Simulation summary

Ti<sub>3</sub>Ir<sub>2</sub>NiGa<sub>3</sub>(10-10) surface (P-62m), thickness t = 12.3 Å / PBEsol / density of states within about 0.2 eV of the Fermi level: 0.772 states/eV per atom
TiRhSi(100) surface (Pnma), thickness t = 12.4 Å / PBEsol / density of states within about 0.2 eV of the Fermi level: 0.746 states/eV per atom
NiTi (P21/m), (100) surface, 11.3 Å film / HSE06 / density of states within about 0.2 eV of the Fermi level: 0.423 states/eV per atom
Pd<sub>2</sub>Ag<sub>2</sub>Al(110) surface (I4/mmm), thickness t = 6.1 Å / HSEsol (remark: doubtful) / density of states within about 0.2 eV of the Fermi level: 0.212 states/eV per atom
Au2SnSb (R3m), (11-20) surface, 4.1 Å film / HISS+SOC / density of states within about 0.2 eV of the Fermi level: 0.336 states/eV per atom
Zr2Co2Sn (Cmmm), (100) surface, 5.8 Å film / LDA / density of states within about 0.2 eV of the Fermi level: 0.907 states/eV per atom
IrSn<sub>2</sub>, (311) slab, thickness ≈ 8 Å, Ge substituted for the outermost Sn / HISS / density of states within about 0.2 eV of the Fermi level: 0.457 states/eV per atom
Ba<sub>3</sub>Ag<sub>5</sub>, (110) slab, thickness ≈ 9 Å, La substituted for the outermost Ba / PBEsol / density of states within about 0.2 eV of the Fermi level: 0.704 states/eV per atom
Ag<sub>7</sub>In<sub>3</sub>(100) surface (C2/m), thickness t = 7.3 Å / r2SCAN+D3(BJ)-ATM / density of states within about 0.2 eV of the Fermi level: 0.453 states/eV per atom
PdNiCu<sub>4</sub>, (110) slab, thickness ≈ 9 Å, Au substituted for the outermost Cu / HLE17 / density of states within about 0.2 eV of the Fermi level: 0.381 states/eV per atom
V<sub>2</sub>Mo<sub>2</sub>Al<sub>3</sub>(0001) surface (R-3m), thickness t = 18.4 Å / PBEsol / density of states within about 0.2 eV of the Fermi level: 0.796 states/eV per atom
La<sub>5</sub>PtZn<sub>4</sub>(101) surface (P4/mmm), thickness t = 14.5 Å / HSE06 / density of states within about 0.2 eV of the Fermi level: 0.788 states/eV per atom
Y<sub>2</sub>FeC<sub>2</sub>(001) surface (C2/m), thickness t = 5.6 Å / HSE12s / density of states within about 0.2 eV of the Fermi level: 0.433 states/eV per atom / spin polarisation near the Fermi level: 49.47 % / largest spin moment on one atom: 2.562 μB
LuPb<sub>2</sub>(101) surface (I4/mmm), thickness t = 3.6 Å / r2SCAN+rVV10+SOC / density of states within about 0.2 eV of the Fermi level: 0.616 states/eV per atom
TiTa<sub>2</sub>W<sub>2</sub>Mo<sub>4</sub> (C2/m) / PBEsol / density of states within about 0.2 eV of the Fermi level: 0.542 states/eV per atom
NbS2 (P-6m2), sheet, 4 layers / v2-sregTM / density of states within about 0.2 eV of the Fermi level: 0.923 states/eV per atom
RhNiP (P-62m), (10-10) surface, 10.2 Å film / optB88-vdW / density of states within about 0.2 eV of the Fermi level: 0.684 states/eV per atom
PtAg, (10-11) slab, ~9 Å slab cut parallel to the {20-21} planes of the hexagonal parent structure / PBEsol / density of states within about 0.2 eV of the Fermi level: 0.830 states/eV per atom
V<sub>5</sub>Pd (C2/m) / r²SCAN / density of states within about 0.2 eV of the Fermi level: 0.850 states/eV per atom
ZrRhCuSi<sub>2</sub> (I-4m2) / PBEsol / density of states within about 0.2 eV of the Fermi level: 0.486 states/eV per atom / shear modulus (Hill average): 76.24 GPa / Young's modulus (Hill average): 200.7 GPa / elastic constant C11: 234.5 GPa / elastic constant C12: 142.5 GPa / elastic constant C13: 148.1 GPa
PtNiZn<sub>3</sub>(001) surface (C2/c), thickness t = 4.3 Å / HSE06 (remark: doubtful) / density of states within about 0.2 eV of the Fermi level: 0.382 states/eV per atom
WMoCrC3 (P3m1), (11-20) surface, 5.7 Å film / PBEsol / density of states within about 0.2 eV of the Fermi level: 0.610 states/eV per atom
CaNi<sub>4</sub>Sb<sub>2</sub>(100) surface (P4<sub>2</sub>/mnm), thickness t = 11.3 Å / PBEsol / density of states within about 0.2 eV of the Fermi level: 0.895 states/eV per atom
Hf<sub>2</sub>AsP(11-20) surface (R3m), thickness t = 7.3 Å / PBEsol / density of states within about 0.2 eV of the Fermi level: 0.419 states/eV per atom